Calculated properties

Mn3Ni [No. 221] / MEAM (force field) / compression modulus: 147 GPa
Cd6SSe4Te [P3m1] / Stillinger-Weber (force field) / compression modulus: 52 GPa